Calculated properties

Task: estimate the MS0 result for As3Fe2P5Si8 (P1) (P1 ordering, 47% unlike pairs) (remark: doubtful: it includes the strain energy of another functional's geometry).
Answer: E_rel (reference: P1 ordering, 58% unlike pairs) 4.448 meV atom⁻¹

Q: What does r2SCAN+SOC give for Al5Ga3Rh8 (R3) (remark: doubtful: it includes the strain energy of another functional's geometry)?
A: The E_rel (reference: P1 ordering, 58% unlike pairs) is -0.778 meV atom⁻¹.